Calculations on the (110) surface of RuAl2Co [#225] (8.2 Å thick film) with GGA-PBEsol yield an electronic DOS in a window of about ±0.2 eV centered on the Fermi energy of 0.890 states/eV per atom.
With LDA, we obtain for the (11-20) surface of TiMoC [#156] (4.5 Å thick film) an electronic DOS in a window of about ±0.2 eV centered on the Fermi energy of 0.882 states/eV per atom.
With r²SCAN+rVV10, we obtain for a (001) film of Nb (about 12 Å thick, with Mo for the outermost Nb) an electronic DOS in a window of about ±0.2 eV centered on the Fermi energy of 1.018 states/eV per atom, a spin polarization around the Fermi energy of 8.73 % and a max. atomic spin moment ms of 1.048 μ_B.
With revPBE, we obtain for the (001) surface of A15 Ta (8.5 Å thick film) an electronic DOS in a window of about ±0.2 eV centered on the Fermi energy of 1.438 states/eV per atom.